Simulation summary

Task: estimate the hybrid DFT (HSE06) result for RaSi3O7 (P21).
Answer: net magnetic moment μ 0.00 Bohr magnetons per atom

Q: What does DFT (r2SCAN) give for CrTi2O6 (Pmma) (remark: the magnetic order is undecided)?
A: The net magnetic moment μ is 0.22 Bohr magnetons per atom.